Simulation summary

crystal  system  functional  remark  ¹⁷O quadrupole coupling C_Q (eQV_zz/h) [MHz]  quadrupolar asymmetry
underdense amorphous InGaZnO4 of density 4.75 g/cm³  O atom (bonded to 2 In and 1 Ga; 3.99 Å from the defect) at interstitial H (charge -1; as a hydroxyl; nearest metals Ga at 2.4 Å, Zn at 2.6 Å, In at 2.6 Å, Ga at 3.0 Å and Ga at 3.1 Å)  DFT (r2SCAN)  such values missed their lab check; a learned potential made the glass; metals trap two of the electrons, and in HSE06 such forms are almost never as stable as charge +1; includes a lasting rearrangement of the glass  3.87  0.72